According to LDA against the same mixture, SmPt₂B₂C (space group #139) (compare: mixture) has a ΔE_LDA vs. competing-phase mixture of 24 meV per atom.
At the r²SCAN level, the Hᵢ defect in Ca₃YNi₆ (space group #10) shows a binding energy of a single interstitial H atom of 0.48 eV, a lattice volume expansion due to a single hydrogen interstitial of 4.9 Å3 and a Δμ_tot of the cell upon incorporation of a single H atom of 0.00 μB.
According to PBE, Ba₂Ir (space group #164) has a ΔHf of -0.10 eV per atom.
At the r²SCAN level, the (0001) face of PtAg₂ (space group #164) shows an E_surf of 1.09 J/m².